When Ge on Si's site near the interface of SiO2 on Si0.75Ge0.25(001) strained to Si (distance to interface 2 = 5.5 Å, in a-SiO2, O coordination number 4) is calculated with HISS (remark: one site in one model; shallow levels aren't counted), the stable charge across the gap of Si0.75Ge0.25 is 0.00 e.